First-principles data

crystal, symmetry, functional, result
1T-lithium titanium disulfide, P-3m1, r2SCAN, density of states at the Fermi energy 0.31 per eV per atom
K2YNpO6, Fm-3m, r2SCAN, per-atom electron population of the occupied K(3p) states 6.0; occupied K 3p band centre relative to the VBM -11.61 eV; per-atom electron population of the occupied Y(4d) states 1.2; occupied Y 4d band centre relative to the VBM -2.32 eV; per-atom electron population of the occupied Np(6d) states 1.8; occupied Np 6d band centre relative to the VBM -2.94 eV